{"formula": "initially bare m-HfO2(-111) at an oxygen replacement density of 6.9 nm⁻², with 2 Br taking the place of each O", "case": "reaction O(surface) + 2 HBr(g) → 2 Br(surface) + H2O(g), 1.31 nm² surface cell", "xc": "RPA@PBEsol//r2SCAN+rVV10", "remark": "not checked against measurements; a rebuilt layer, which a real surface needn't reach", "mean ΔE_rxn from zero up to this coverage [eV]": -0.56}
{"formula": "H-saturated 4H-SiC(000-1) (one H on each topmost C) after 12.2 O/nm² of adsorption", "case": "reaction O(g) → O(surface), 0.98 nm² surface cell", "xc": "r2SCAN+rVV10", "remark": "this method missed its lab check on metals; a rebuilt layer, which a real surface needn't reach; on the hexagonally stacked one of this polytype's two terraces", "mean ΔE_rxn from zero up to this coverage [eV]": -6.08}